{"formula": "p(2×2) asymmetric-dimer phase of bare Ge(100)", "case": "band of the rock of CH2 bonded to C and N (mixed with the rock of CH3 bonded to C; the lower in wavenumber of 2 such; 4 modes per cell) at the reacting site after the step Hf(NEtMe)4 → Hf(NEtMe)3* + NEtMe*, 1.3 nm² cell", "xc": "DFT-PBEsol", "remark": "not checked against measurements; another conformer than in r2SCAN+rVV10; the product may have lower forms", "IR band intensity per simulation cell (electric field along the surface normal) [km/mol]": 0.5}